Calculated properties

r2SCAN+rVV10 run on single Hf atom on freestanding 1T-ZrS2 monolayer with two S vacancies at nearest sites on opposite faces (remark: this method missed its lab check; includes a lasting relaxation of the sheet; the empty opening is metastable) finished: transition-state energy relative to the isolated atom, for passage through the sheet = -4.15 eV, energy relative to bulk Hf at the transition state for passing through = 2.54 eV, saddle-point energy for permeation through the sheet, relative to an adatom on the pristine sheet = 1.37 eV
DLPNO-CCSD(T)/CBS//B3LYP-D4 plus ωB97M-V/SMD solvation run on Si–N bond-breaking reaction between OH⁻ and Si(OH)2-NH in the Si3N4 model ring Si(OH)2NH(SiH2NH) under aqueous conditions, 3 further explicit waters, etchant at 1 mol/L, an alternative to the lowest path found, direct path with no adduct (remark: this method missed its lab check; ωB97M-V's Si-N barriers are far below those from measured etch rates) finished: largest free energy barrier at 25 °C measured from the reactants or any preceding minimum = 55.8 kJ/mol